compound & theory & remark & E$_{a}$ from the adsorbed reactant [eV] & transition-state energy relative to the gas-phase reactant [eV] \\
\hline
HCOOH(ads) → HCOO(ads) + H(ads) on the Ru(0001) surface & optB88-vdW//rev-vdW-DF2 & the same calculation in rev-vdW-DF2 missed its lab check & 0.33 & -0.54 \\